PdNi2B (space group Cmcm) / r²SCAN-L (remark: doubtful: it includes the strain energy of another functional's geometry) / formation energy -0.2 eV per atom
U2W (space group I4/mmm) / DFT-PBEsol / formation energy 0.2 eV per atom